Calculated properties

When Rh₁₀WCr [#8] (lattice fixed to that of CrWCo₁₀) is calculated with PBEsol, the nearest-neighbor distance averaged over all atoms is 2.440 angstrom and the Rh-site bond length averaged over the 12 nearest neighbours is 2.474 angstrom.
We ran r²SCAN+rVV10 on cubic perovskite VCaO₃ and found that its volume per atom is 10.7 Å^3/atom.
We ran PET-OMat-S (machine-learned potential) on MnFe3Pd [I4mm] and found that its volume per atom is 12.9 Å^3/atom.
When Ti4VIn3 [I4/mmm] is calculated with optB86b-vdW, the density of states N(E) averaged over approximately EF ± 0.2 eV is 0.645 states/eV per atom.
We ran r2SCAN on RuTi₃ [#225] (at 10 GPa) and found that its computed band-gap energy is 0.00 eV.
When HfYGe [#129] (lattice fixed to that of YTiGe) is calculated with PBEsol, the computed band-gap energy is 0.00 eV.
We ran GFN1-xTB (tight binding) on AgRh₇ [#225] and found that its compression modulus is 181 GPa.
When AlInMgSe₄ [#82] is calculated with PBEsol, the enthalpy of formation is -0.83 eV per atom.
When Os₂Sc [#227] is calculated with r2SCAN, the compression modulus is 249 GPa.
When AlMn₄Ti [#216] ((111) in-plane biaxial strain of -4.5%, no out-of-plane cell relaxation) is calculated with r2SCAN, the density of states N(E) averaged over approximately EF ± 0.2 eV is 1.049 states/eV per atom, the E_strain is 91.23 meV atom⁻¹ and the avg. in-plane stress (+ = tension) is -29.68 GPa.
We ran r2SCAN on CuAu-type copper indium disulfide (uniaxial strain ∥ [110]: +1%, transverse dimensions constant) and found that its strong-absorption onset (α = 10 μm⁻¹) is 1.886 eV, its R(589 nm) is 25.78 %, its real refractive index (589 nm) is 2.869, its extinction coefficient κ (λ = 589 nm) is 0.702, its real refractive index (193 nm) is 2.042 and its extinction coefficient κ (λ = 193 nm) is 1.925. As measured, unstrained CuInS2 (chalcopyrite, I-42d) has a refractive index of 2.6.
When LuTaSe4 [P2/c] is calculated with HSE12s, the computed band-gap energy is 1.14 eV.
We ran PBEsol on VMnInF₆ [#149] (ε_[112̄0] = -3.6%, uniaxial) and found that its volume per atom is 16.3 Å^3/atom.
We ran LDA on Ta3Co7FeAl [P3m1] and found that its net spin moment is 0.31 μ_B/atom.
We ran PBEsol+DMFT on NiFe2Se4 [C2/m] (-1.5% biaxial strain in the (001) plane) and found that its computed band-gap energy is 0.00 eV.
When C₂₀H₈S₂ [#14] is calculated with HSE06+D3(BJ) (remark: doubtful), the directional harmonic mean hole mass ⟨1/mh*⟩⁻¹ is 2.544 m0.
We ran PBEsol on In₂Mg [#139] and found that its density of states N(E) averaged over approximately EF ± 0.2 eV is 0.418 states/eV per atom, its average band velocity magnitude at EF is 11.23 10⁵ m/s, its Hill shear modulus is 8.67 GPa, its Young's modulus (Voigt–Reuss–Hill average) is 24.44 GPa, its elastic stiffness constant C11 is 60.63 GPa and its elastic stiffness constant C12 is 34.64 GPa.
When ZnAuY [#62] is calculated with r²SCAN+SOC (remark: doubtful: it includes the strain energy of another functional's geometry), the enthalpy of formation is -0.79 eV per atom.
When W2O5 [C2/c] (-3% biaxial strain in the (001) plane) is calculated with r2SCAN, the volume per atom is 11.4 Å^3/atom.
We ran LDA on InZnSbTe [#160] (lattice fixed to that of ZnInAsTe) and found that its electron effective mass m* is 0.08 m0.
When corundum-type Ti2O3 [R-3c] (+3% uniaxial strain along [1-100], other dimensions held) is calculated with SOGGA11, the density of states N(E) averaged over approximately EF ± 0.2 eV is 0.534 states/eV per atom.
We ran HSE06 on BiScO₃ [#9] (at 10 GPa) and found that its computed direct gap Eg,dir is 3.696 eV.
We ran LDA on M-yttrium orthotantalate (remark: doubtful: it includes the strain energy of another functional's geometry) and found that its energy relative to the P21 phase is -54.23 meV atom⁻¹.
When AlCuSc₂O₅ [#156] is calculated with LDA (remark: doubtful: it includes the strain energy of another functional's geometry), the enthalpy of formation is -2.96 eV per atom.